First-principles data

At the r2SCAN on r2SCAN+rVV10 geometries level, a free-standing (101) film of 8 cation layers cut from tetragonal (P42/nmc) ZrO2 (indexed on a 3.6 × 3.6 × 5.2 Å cell, with 4 H2O taken up on each face per 45 Å² cell) (remark: the same calculation in r2SCAN+rVV10 missed its lab check) shows a surface energy per unit area (mean of both faces, relative to the crystal and free H2O at 0 K) of -0.32 J m-2 and an average adsorption energy E_ads per H2O molecule, referenced to the clean slab (negative if favourable) of -1.109 eV.
At the one-shot HSE06 on r2SCAN+rVV10 orbitals and geometries level, a nonpolar o-phase (Pbcn) HfO2 (010) film with 4 layers of metal ions and vacuum on both sides (indexed on a 4.9 × 5.7 × 5.2 Å cell, bare) (remark: not checked against measurements) shows a surface energy per unit area (mean of both faces) of 1.41 J m-2, an E_rel (reference: bulk monoclinic P21/c) of 628.1 meV per cation and a ΔE_bulk of the parent phase relative to the m-phase (P21/c) of 65.4 meV per cation.